HSE06, of the electrons alone, at long wavelengths run on Cu₂SrO₂ in I4₁/amd finished: double refraction = 0.039, RI = 2.171
r2SCAN, of the electrons alone, at long wavelengths run on ZnLa₂BaO₅ in I4/mcm finished: double refraction = 0.029, RI = 2.110
HSE06, of the electrons alone, at long wavelengths run on AlBaBO₄ in Cm finished: double refraction = 0.025, RI = 1.665
HSEsol, of the electrons alone, at long wavelengths run on Pb₃CaSe₄ in Cmmm finished: double refraction = 0.066, RI = 3.522
r2SCANh, of the electrons alone, at long wavelengths run on Li3Nb7O19 in P63/m finished: double refraction = 0.053, RI = 2.321
r2SCAN, of the electrons alone, at long wavelengths run on Sr₃B₂O₆ in R-3c finished: double refraction = 0.117, RI = 1.714
r2SCANh, of the electrons alone, at long wavelengths run on Cd2V2O7 in C2/m finished: double refraction = 0.036, RI = 2.006
r2SCANh, of the electrons alone, at long wavelengths run on SrGa4O7 in C2/c finished: double refraction = 0.036, RI = 1.730
r2SCAN+U, of the electrons alone, at long wavelengths run on W₃TeO₁₂ in P1 finished: double refraction = 0.019, RI = 2.288
HSE06, on the structure from r2SCAN+U, of the electrons alone, at long wavelengths run on V₂SrO₅ in Pmmn finished: double refraction = 0.090, RI = 1.939
r2SCAN, of the electrons alone, at long wavelengths run on Al₃BN₄ in Cm finished: double refraction = 0.034, RI = 2.113
HSEsol, of the electrons alone, at long wavelengths run on NbSnSrNaO₆ in F-43m finished: double refraction = 0.000, RI = 1.994